First-principles data

GGA-PBEsol run on (10-11) PrAl2Si2 surface (space group P-3m1), thickness t = 12.7 Å finished: specific surface energy = 0.91 J/m^2
DD-RSH-CAM run on GaAl6N7 (space group Imm2), C substituting for N (site 1 of 4), 14.3% C (remark: doubtful: the moment doesn't fit the electron count, so bands are partly filled on this k-mesh) finished: calculated largest gap near E_F = 0.608 eV, calculated energy separation between the highest filled and lowest empty states = 0.000 eV, total spin magnetic moment of the cell = 0.600 μB, maximum local spin moment = 0.247 μB
r2SCAN+SOC run on zinc gallate spinel, Hf replacing Zn, 25% Hf doping finished: calculated largest gap near E_F = 2.792 eV, calculated energy separation between the highest filled and lowest empty states = 0.000 eV
r²SCAN run on (10-10) Be2Ru surface (space group P63/mmc), thickness t = 11.2 Å finished: work function Φ = 4.61 eV